First-principles data

1. MnFeZrGe2 in I-4m2, tetragonal, +3% biaxial strain in the (110) plane: PBEsol out-of-plane strain ε_⊥ for the (110) orientation -1.915 %
2. YScAu2Cd2 in P4/mmm, tetragonal, +3% biaxial strain in the (110) plane: r²SCAN out-of-plane strain ε_⊥ for the (110) orientation -1.996 %
3. Hf2Ti3CN4 in I4mm, tetragonal, -1% biaxial strain in the (110) plane: PBEsol out-of-plane strain ε_⊥ for the (110) orientation 0.395 %
4. Os4FeGa5 in P4/mmm, tetragonal, -1.6% biaxial strain in the (110) plane: PBEsol out-of-plane strain ε_⊥ for the (110) orientation 1.277 %
5. Zn7CuO8 in P4/mmm, tetragonal, -2% biaxial strain in the (110) plane: r²SCAN out-of-plane strain ε_⊥ for the (110) orientation 2.063 %
6. V5Al4 in I4/mmm, tetragonal, +1% biaxial strain in the (110) plane: r²SCAN out-of-plane strain ε_⊥ for the (110) orientation -0.818 %
7. BaLa2O2 in I4/mmm, tetragonal, +3% biaxial strain in the (110) plane: r²SCAN out-of-plane strain ε_⊥ for the (110) orientation -0.942 %
8. TiCo4Al3 in P4/mmm, tetragonal, +2.4% biaxial strain in the (110) plane: r²SCAN out-of-plane strain ε_⊥ for the (110) orientation -1.666 %